Calculated properties

Within r²SCAN+U, the (100) CrVAsO6 surface (P42nm, No. 102) (terminated by 3 O over CrVAs) is found to have a perpendicular relaxation of the outermost oxygen atoms away from the slab's central plane of 0.08 Å.

the (001) Cs2NaCo(CN)6 surface (P21/c, No. 14) (terminated by N over a half layer of Cs and C) was studied in r2SCAN, where its perpendicular relaxation of the outermost nitrogen atoms away from the slab's central plane equals 0.01 Å.

Within r2SCAN, the (110) A15 V3Ga surface (Pm-3n, No. 223) (terminated by a half layer of Ga over 2 V) is found to have a perpendicular relaxation of the outermost gallium atoms away from the slab's central plane of -0.15 Å.

The (001) surface of LaRhGe2 (Cmcm) (ending in LaRhGe2 over LaRhGe2) was studied in r2SCAN, where its perpendicular relaxation of the outermost lanthanum atoms away from the slab's central plane equals -0.17 Å and its perpendicular relaxation of the outermost rhodium atoms away from the slab's central plane equals -0.04 Å.

The (111) surface of double perovskite Ba2ScNbO6 (Fm-3m) (ending in half a plane of Sc over BaO3) was studied in r2SCAN, where its perpendicular relaxation of the outermost scandium atoms away from the slab's central plane equals -0.30 Å.

Within r2SCAN, the (100) surface of YBi(AsO4)2 (I-4m2) (ending in 2 O over YBiAs2O4) is found to have a perpendicular relaxation of the outermost oxygen atoms away from the slab's central plane of -0.03 Å.

Within r2SCAN, the (103) CePd2As2 surface (I4/mmm, No. 139) (terminated by Pd over As) is found to have a perpendicular relaxation of the outermost palladium atoms away from the slab's central plane of -0.60 Å.

the (001) CaZn2Al2 surface (I4/mmm, No. 139) (terminated by a half layer of Ca over Zn) was studied in r2SCAN, where its perpendicular relaxation of the outermost calcium atoms away from the slab's central plane equals -0.34 Å.

the (100) Sr2LaTa3O11 surface (Immm, No. 71) (terminated by Sr2LaTa3O11 over Sr2LaTa3O11) was studied in r2SCAN, where its perpendicular relaxation of the outermost tantalum atoms away from the slab's central plane equals -0.13 Å, its perpendicular relaxation of the outermost strontium atoms away from the slab's central plane equals -0.05 Å and its perpendicular relaxation of the outermost lanthanum atoms away from the slab's central plane equals -0.26 Å.

the (112) Mn2Au5 surface (C2/m, No. 12) (terminated by Mn2Au5 over Mn2Au5) was studied in r2SCAN, where its perpendicular relaxation of the outermost manganese atoms away from the slab's central plane equals -0.01 Å.

the (40-1) Ta2PdSe6 surface (C2/m, No. 12) (terminated by Se over Se, Ta, Se and Pd) was studied in r²SCAN+rVV10, where its perpendicular relaxation of the outermost selenium atoms away from the slab's central plane equals -0.75 Å.

Within r2SCAN, the (010) Ba2Ir2InSn3 surface (Cm, No. 8) (terminated by Ba2Ir2InSn3 over Ba2Ir2InSn3) is found to have a perpendicular relaxation of the outermost barium atoms away from the slab's central plane of -0.02 Å, a perpendicular relaxation of the outermost iridium atoms away from the slab's central plane of -0.25 Å, a perpendicular relaxation of the outermost indium atoms away from the slab's central plane of 0.23 Å and a perpendicular relaxation of the outermost tin atoms away from the slab's central plane of 0.12 Å.